Calculated properties

Calculations on ordered HgCl0.5I0.5 (I4mm) (+1% [110] uniaxial strain) with rev-vdW-DF2 yield a lowest Γ-point phonon frequency excluding acoustic modes (imaginary reported as negative) of 31.05 cm⁻¹.
With PET-OMat-S (machine-learned potential), we obtain for iridium platinum nickel silicide (IrPtNi2Si4) (Pm) a lowest Γ-point phonon frequency excluding acoustic modes (imaginary reported as negative) of 89.75 cm⁻¹.
With AM05, we obtain for ThPdSn (F-43m) (on the lattice of ThNiSn) a lowest Γ-point phonon frequency excluding acoustic modes (imaginary reported as negative) of 162.8 cm⁻¹.
Calculations on the Ti-Ru-Al compound TiRu2Al (P4/mmm) (+3% axial strain along [001] at fixed cross-section) with GGA-PBEsol yield a lowest Γ-point phonon frequency excluding acoustic modes (imaginary reported as negative) of 150.8 cm⁻¹.
Calculations on PbB2VO6 (R-3) with MACE-MPA-0 (machine-learned potential) yield a lowest Γ-point phonon frequency excluding acoustic modes (imaginary reported as negative) of 74.48 cm⁻¹.
Calculations on BaTe2 (I4/mcm) with GGA-PBE yield a lowest Γ-point phonon frequency excluding acoustic modes (imaginary reported as negative) of -26.01 cm⁻¹.
With GFN1-xTB (tight binding), we obtain for Ga5P2As2Sb (Imm2) a lowest Γ-point phonon frequency excluding acoustic modes (imaginary reported as negative) of 32.34 cm⁻¹.
With MACE-MPA-0 (machine-learned potential), we obtain for stannite Cu2ZnSiS4 a lowest Γ-point phonon frequency excluding acoustic modes (imaginary reported as negative) of 79.86 cm⁻¹.